formula; symmetry; system; functional; remark; result
ilmenite ZnSnO₃; -; Cu_Zn defect, 12.5% Cu doping; DFT (PBE); -; "a-axis lattice constant 5.377 angstrom; length of lattice vector c 14.28 angstrom; average bond length at the dopant site (3 nearest neighbors) 2.080 angstrom; ΔV/V (per-atom volumes) -0.174 %"
CrFeO3; R-3; -; DFT (PBE); -; "a-axis lattice constant 5.029 angstrom; length of lattice vector c 13.72 angstrom"
SnGeSi₂O₈; Cmmm; In_Ge defect, 1-in-4 replacement; SevenNet-l3i5+D3(BJ) (machine-learned potential); -; substitution energy 1.78 eV
AgAl5; C2/m; (100) surface, 21.2 Å film; r2SCAN meta-GGA; doubtful: it includes the strain energy of another functional's geometry; specific surface energy 0.96 J m⁻²
HfSnSe₂Te₂; Pm; ultrathin sheet, 2-layer slab; PBE+D3(BJ); doubtful; vacuum work function 5.05 eV
Li₄Br₃Cl; Pm-3m; -; r2SCAN meta-GGA; -; "average electronic part of the relative permittivity 3.115; isotropically averaged refractive index n(λ → ∞) 1.765; refractive index difference n_e − n_o 0.000"
ZnInAlO4; R3m; (11-20) surface, 6.6 Å film; DFT (PBE); -; specific surface energy 0.99 J m⁻²
GaAl₅As₆; P3m1; Si_Al defect (site 4 of 5), 20% Si doping; WC; -; computed energy separation between the highest filled and lowest empty states 0.000 eV